Simulation summary

compound	case	theory	remark	result
clean (0001) surface of cobalt	C atom (bonded to 3 H and Si; one of 3 alike) of intact adsorbed SiMe3(NMe2), surface coverage 1.19 nm⁻²	PBEsol ΔSCF on r2SCAN+rVV10 geometries	its lab check passed, but had no case like this; the hole is probably overscreened in this small cell	C 1s BE (vs. EF, one-point calibration to experiment) 284.03 eV
hydroxylated anatase TiO2(001), with 4.7 terminal OH per nm²	C atom (bonded to 3 H and C; 2.2 Å above the adsorbate-free surface's top heavy atom) of intact adsorbed iPrOH, coverage 0.78 per nm²	PBEsol ΔSCF on r2SCAN+rVV10 geometries	the real surface's full reconstruction is left out	EB(C 1s) (adsorbate-free surface E_vac = 0, calibrated to one experimental line) 290.25 eV
amorphous InGaZnO4 surface at a coverage of 6.9 OH per nm²	C atom (in C8H25N4Sn; bonded to 3 H and N; one of 8 alike) of reacted Sn(NMe2)4 (turned into C8H25N4Sn (with H from the slab, on Ga and O)), surface coverage 0.86 nm⁻²	r2SCAN ΔSCF on r2SCAN+rVV10 geometries	its lab check passed, but had no case like this; one small patch, and a learned potential made the glass; the surface is metastable, as it has a lower form; other products may be lower	EB(C 1s) (adsorbate-free surface E_vac = 0, calibrated to one experimental line) 290.77 eV
clean (0001) surface of ruthenium	C atom (bonded to 3 H and O) of intact adsorbed SiMe3(OMe), surface coverage 0.99 nm⁻²	r2SCAN ΔSCF on r2SCAN+rVV10 geometries	its lab check passed, but had no case like this	C 1s BE (vs. EF, one-point calibration to experiment) 286.15 eV
gaseous hydrogen cyanide (HCN)	C atom (bonded to H and N), isolated molecule	HSE06 ΔSCF on r2SCAN+rVV10 geometries	-	vacuum-referenced C 1s core-level binding energy calibrated against one experimental peak 293.54 eV; C 1s core-level shift with respect to C bound to 4 H atoms in gaseous CH4 2.70 eV
(2×2) phase of fcc-site O on Ir(111) at 1/4 ML coverage	C atom (in CH3Ga; bonded to 3 H and Ga) of reacted GaMe3 (split into CH3Ga (on Ir) and 2 × CH3 (on Ir)), surface coverage 0.98 nm⁻²	r2SCAN ΔSCF on r2SCAN+rVV10 geometries	its lab check passed, but had no case like this; other products may be lower	C 1s BE (vs. EF, one-point calibration to experiment) 283.68 eV
hydroxylated m-HfO2(001) at a bridging OH coverage of 7.6 nm⁻²	C atom (in C9H24HfN3; bonded to 2 H, N and C; one of 3 alike) of the adsorbed product of the step O-H* + Hf(NEtMe)4 → O-Hf(NEtMe)3* + HNEtMe, surface coverage 0.95 nm⁻²	PBEsol ΔSCF on r2SCAN+rVV10 geometries	its lab check passed, but had no case like this; the product may have lower forms	EB(C 1s) (adsorbate-free surface E_vac = 0, calibrated to one experimental line) 290.36 eV
surface-hydroxylated (0001) α-Al2O3 (areal density of bridging OH = 15.3 nm⁻²)	C atom (in C8H24N4Ta; bonded to 3 H and N; one of 8 alike) of the adsorbed product of the step O-H* + Ta(NMe2)5 → O-Ta(NMe2)4* + HNMe2, surface coverage 0.73 nm⁻²	HSE06 ΔSCF on r2SCAN+rVV10 geometries	its lab check passed, but had no case like this; the product may have lower forms	EB(C 1s) (adsorbate-free surface E_vac = 0, calibrated to one experimental line) 289.46 eV